{"compound": "double perovskite Sr₂NiMoO₆", "space_group": "I4/m, #87", "system": "nitrogen on the oxygen site (NO) (4-fold site), doped with 16.7% nitrogen", "method": "DFT (r2SCAN)", "lattice parameter a [Å]": 5.459, "unit-cell edge length c [Å]": 7.961, "average distance from the dopant site to its 2 nearest neighbors [Å]": 1.837, "volumetric strain based on volume per atom [%]": -2.405}
{"compound": "In₂SbBi", "space_group": "P4mm, #99", "method": "DFT (PBE)", "lattice parameter a [Å]": 4.913, "unit-cell edge length c [Å]": 4.991}